Computed values

| Compound | Symmetry | Case | Theory | Atomic volume [Å3/atom] |
|---|---|---|---|---|
| monoclinic Ni3Sn2Bi2 | Cm | P = 6 GPa | GGA-PBEsol | 18.0 |
| rhombohedral CrGaO3 | R32 | ε_biax = +0.75% in the (0001) plane | PET-OMat-S (machine-learned potential) | 10.3 |
| trigonal Sn3SiGe4 | P3m1 | ε_biax = -3.6% in the (11-20) plane | GFN1-xTB (tight binding) | 26.2 |
| orthorhombic BiSbTe3 | Immm | - | GGA-PBE | 33.4 |
| Cu3Au-type AuAg3 | - | - | r2SCAN meta-GGA | 17.3 |
| monoclinic Ti2P2As3I3 | Cm | - | PBE+D3(BJ) | 24.3 |
| tetragonal Ti2CuZnSi4 | P-4m2 | ε_biax = +2.4% in the (110) plane | GGA-PBEsol | 14.1 |
| tetragonal CdHgTe2 | P-4m2 | - | Stillinger-Weber (force field) | 33.8 |